First-principles data

AlFeNaH6 in #149, neutral point defect O_i, 72 atoms per supercell, pure elements as reference by PBEsol -> formation energy -2.3 eV
Ru3Te8 in #148, neutral point defect Ru_i, ruthenium-rich, 33 atoms/cell by HSE06 (remark: doubtful: it includes the strain energy of another functional's geometry) -> formation energy -2.5 eV
Ca6Ge2O in P21/c, neutral Ca vacancy (site 2 of 3), 36-atom cell, from the pure elements by r2SCAN -> formation energy 1.6 eV
Nb3TaN4 in #38, neutral point defect V_N (next to 4 Nb and 2 Ta), 24 atoms per supercell, pure elements as reference by SevenNet-l3i5 (machine-learned potential) -> formation energy 3.7 eV
Al6PtRh5 in #65, neutral point defect V_Al (next to 6 Al, 1 Pt and 7 Rh), 36 atoms per supercell, pure elements as reference by HSE06 (remark: doubtful: it includes the strain energy of another functional's geometry) -> formation energy 2.5 eV
Al2Cu3Ni3 in #160, neutral point defect V_Al (8-fold site), 32 atoms per supercell, pure elements as reference by PBEsol -> formation energy 2.3 eV
GaZnMg14 in #187, neutral point defect V_Mg (next to 12 Mg), 48 atoms per supercell, pure elements as reference by HSE06 (remark: doubtful: it includes the strain energy of another functional's geometry) -> formation energy 0.6 eV
Al2Co2Ge in #164, neutral point defect Co_i, 30 atoms per supercell, pure elements as reference by r2SCAN -> formation energy -0.8 eV